DFT results

compound & symmetry & method & remark & net spin moment [Bohr magnetons per atom] \\
\hline
Cd₂TiNbO₆ & R3̄, no. 148 & r²SCAN & - & 0.00 \\
Bi₄Ta₁₈O₁₃ & P4/mmm, no. 123 & r²SCAN & the magnetic order is undecided & 0.02 \\
Bi₃S₄Cl & C2/m, no. 12 & r²SCAN & - & 0.00 \\
AlHfBO₅ & C2/c, no. 15 & r²SCAN & - & 0.00 \\
Ge₃Te₂S₆ & Cccm, no. 66 & r²SCAN+rVV10 & - & 0.00 \\
SrBeSi & P6₃/mmc, no. 194 & r²SCAN+rVV10 & - & 0.00 \\
Eu₂AgInAs₂H₂ & P4̄m2, no. 115 & r²SCAN & - & 1.75 \\
monoclinic dysprosium oxide & C2/m, no. 12 & r²SCAN & 4f moments left out & 0.00 \\